When CaCuW2O8 (P-1, No. 2) is calculated with r²SCAN+U, the modulus of the copper nuclear quadrupole coupling e²Qq/h is 70.5 MHz, the highest pure quadrupole resonance frequency of copper is 35.4 MHz, the W-site V_zz is 21.5 ×10²¹ V/m² and the η_Q(W) is 0.70.